DFT results

Crystal & Space group & Case & Theory & Remark & Highest optical phonon frequency at Γ [cm⁻¹] \\
\hline
trigonal S2Te2VW & P3m1 & - & rVV10 & without LO-TO splitting & 369 \\
tetragonal NiRu2 & I4/mmm & - & PBEsol & without LO-TO splitting & 256 \\
tetragonal Cd5Ni4Pd2Zn & I4/mmm & at p = 1.5 GPa & r2SCAN & without LO-TO splitting & 237 \\
tetragonal BaGeIr & P4/nmm & +3% (001) biaxial strain, out-of-plane dimension fixed & PBEsol & without LO-TO splitting & 219 \\
tetragonal CdMg2S5Zn2 & I-4m2 & - & PET-MAD-S 1.6+D3(BJ) (machine-learned potential) & without LO-TO splitting & 424 \\
cubic Nb3Rh & Pm-3n & +1% [110] uniaxial strain & HSE06 & without LO-TO splitting & 326 \\
monoclinic HfHg3N6Ti2 & C2/m & - & PET-OMat-S (machine-learned potential) & without LO-TO splitting & 694 \\
orthorhombic ordered Hg0.5Zn0.5S & Pna2_1 & +2% (001) biaxial strain, out-of-plane dimension fixed & r2SCAN & without LO-TO splitting & 307 \\
monoclinic CuNb & P2/m & - & PET-OMat-S (machine-learned potential) & without LO-TO splitting & 242 \\
tetragonal HfO8SiZr2 & P-42m & - & PBEsol & without LO-TO splitting & 803 \\
Ni2Cd3 & P-3m1 & on the lattice of Pd2Cd3 & PET-OMat-S (machine-learned potential) & without LO-TO splitting & 156 \\
CsRbSr2As2 & P4mm & - & PBEsol & without LO-TO splitting & 155 \\
MgGa2GeN4 & Pmm2 & - & HISS & without LO-TO splitting & 833 \\
tetragonal GaNbO6Sr2 & I4/m & - & PBEsol & without LO-TO splitting & 817 \\
rhombohedral ordered GaP0.8Sb0.2 & R3m & - & SevenNet-0 (machine-learned potential) & without LO-TO splitting & 340 \\
Pb2CdS3 & Immm & +4.5% biaxial strain in the (001) plane, other dimensions held & r2SCAN & without LO-TO splitting & 213 \\